First-principles data

* near-interface V_Si at the polar faces of 4H-SiC under nitrided SiO₂, 5.8 Å into the 4H-SiC from interface 1, the Si face, (0001), of 4H-SiC against nitrided SiO2, at a site bonded to 4 C: HSE06 (remark: one site in one model; the defect moves or rebonds away from this site) net spin moment (charge state +1) 1 μB, shortest distance across the vacancy, C-C (charge state +1) 1.53 Å, largest Hirshfeld spin of one atom, on C (charge state +1) 0.46 μB